Computed values

formula  space group  method  average volume of oxygen atoms by Bader partitioning [Å³]  average volume of hydrogen atoms by Bader partitioning [Å³]  average volume of bromine atoms by Bader partitioning [Å³]
monoclinic (H3O)Br·H2O  P21/c  r2SCAN+rVV10  18.3  1.9  38.6